Benchmark for BaLa2CuO5 (P4/mbm)

Net moment
- calculated, GGA-PBE: 0.111 μB/atom
- measured: 0.95 μB (saturation moment per atom, La 422-phase, tetragonal P4/mbm, per Cu atom)